Computed values

formula, space group, case, method, remark, result
intermetallic Zr2PdAu3, P4mm, "nickel replacing palladium, 1 out of 4", r2SCAN, -, lattice parameter a 3.541 Å; c-axis lattice parameter 8.692 Å; average distance from the impurity site to the 10 nearest atoms 2.835 Å; relative change in volume per atom -0.846 %
intermetallic Co4CuPt3Ni6, P1, -, PBEsol, -, average bond length from Cu to its 12 closest atoms 2.524 Å
scandium gallium aluminum nitride ScGaAlN3, P63mc, -, HSE06, -, calculated maximum gap around the Fermi energy 4.171 eV; calculated energy gap between occupied and unoccupied states 4.171 eV
intermetallic Hf3Co2Zn3, P-62m, -, MACE-MPA-0 (machine-learned potential), without LO-TO splitting, maximum zone-center phonon frequency (no LO-TO splitting) 188 1/cm
sodium strontium oxide Na2SrO2, P-3m1, -, r2SCAN, -, cell volume per atom 15 Å³/atom
tantalum niobium vanadium sulfide Ta2NbVS10, Pm, -, LDA, doubtful: it includes the strain energy of another functional's geometry, alloy formation enthalpy from the Pm parent compounds Nb3VS10 and Ta3VS10 -0.862 meV atom⁻¹
intermetallic Ir2RhCoAl4, R-3m, -, r2SCAN, -, electronic density of states near the Fermi level (within about 0.4 eV) 0.354 states/eV per atom
NiC4N2H8O4, C2/m, -, rVV10, -, hole effective mass mh* harmonically averaged over directions 1.496 m₀; maximum site-projected spin moment 1.591 Bohr magnetons
vanadium molybdenum oxide VMoO5, P4/n, "tungsten replacing molybdenum, 1 out of 4", PBEsol, doubtful, net magnetic moment of the simulation cell (spin only) 2.146 Bohr magnetons
ordered Mg2SeI1.5Br0.5, Cm, -, r2SCAN+D3(BJ), doubtful, conduction-band effective mass 0.40 m₀
intermetallic LuAuAl, P31m, "yttrium replacing lutetium, 1 out of 9", r2SCAN+rVV10+SOC, -, electronic density of states near the Fermi level (within about 0.4 eV) 0.445 states/eV per atom
cesium palladium hydride Cs2PdH2, I4/mmm, "barium replacing cesium, 1 out of 10", optB88-vdW, doubtful: it includes the strain energy of another functional's geometry, substitution energy -0.3 eV
rubidium thallium oxide RbTlO, C2/m, "(110) surface, 10.6 Å thick film", PBEsol, -, E_vac − E_VBM 2.9 eV
BaCuZn2, R-3m, "(11-20) surface, 8.5 Å film", WC, -, work function Φ 2.5 eV
magnesium indium selenide MgIn5Se8, I-4m2, -, r2SCAN, -, lattice parameter a 8.092 Å; c-axis lattice parameter 11.45 Å
intermetallic IrCo3Ni, R3m, "(11-20) surface, 7.7 Å thick film", r2SCAN, -, net magnetization 1.4 μ_B/atom
BaSrPBr, R3m, "neutral vacant strontium site, relative to the pure elements, supercell of 28 atoms", PBEsol, -, defect formation energy 4.7 eV
ordered HfS1.2Se0.8, C2/m, "iodine replacing selenium (site 1 of 2), 1 out of 12", r2SCAN+D3(BJ)-ATM+SOC, doubtful: it includes the strain energy of another functional's geometry, substitution energy 0.6 eV
barium silver arsenide BaAg4As2, P42/mnm, "(001) surface, 8.6 Å thick film", PET-MAD-S 1.6 (machine-learned potential), -, surface energy per unit area 0.7 J/m2
intermetallic MnAu8Cu2, C2/m, "(110) surface, 7.7 Å thick film", BEEF-vdW, -, net magnetization 0.4 μ_B/atom
zirconium molybdenum nitride Zr3Mo3N4, R32, -, r2SCAN, -, electronic density of states near the Fermi level (within about 0.4 eV) 0.475 states/eV per atom
radium lanthanum osmium oxide Ra2LaOsO6, Fm-3m, "(110) surface, 6.1 Å thick film", HSEsol, not the ground state, net magnetization 0.3 μ_B/atom
Na2CdSiSe2S2, C2, -, AM05, -, hole effective mass mh* harmonically averaged over directions 0.836 m₀; alloy formation enthalpy from the I-42m parent compounds Na2CdSiSe4 and Na2CdSiS4 3.130 meV atom⁻¹
titanium cobalt nickel silicide TiCoNi2Si2, P21/m, "neutral antisite titanium on the silicon sublattice (7-fold site), relative to the pure elements, supercell of 24 atoms", r2SCAN, -, defect formation energy 1.2 eV
scandium zinc aluminum germanide Sc3ZnAl3Ge2, P-62m, -, r2SCAN, -, ΔEf -0.6 eV per atom
BeCd3S2Te2, R3m, "(11-20) surface, 10.5 Å film", PBEsol, -, electron affinity 4.1 eV
ordered Ba0.25Sr0.75O2, Immm, -, HSE06, -, ΔEf -1.9 eV per atom
Ti2TaMoAl8, Pm, -, LDA, -, electronic density of states near the Fermi level (within about 0.4 eV) 0.554 states/eV per atom
intermetallic Ta2Co3Au2, R-3m, "(0001) surface, 6.6 Å thick film", LDA, -, electronic density of states near the Fermi level (within about 0.2 eV) 1.009 states/eV per atom; spin polarization P close to the Fermi level -26.73 %; maximum site-projected spin moment 0.785 Bohr magnetons
zirconium gold germanide ZrAuGe2, P4/nmm, "silicon replacing germanium (next to 4 Ge and 4 Zr), 1 out of 16", TM, doubtful: it includes the strain energy of another functional's geometry, substitution energy 0.1 eV
Mg3AuZn8, R3m, -, PBEsol, -, ΔEf -0.1 eV per atom
PdIn, P213, "(001) surface, 7.8 Å film", PBEsol, doubtful, electronic density of states near the Fermi level (within about 0.2 eV) 0.316 states/eV per atom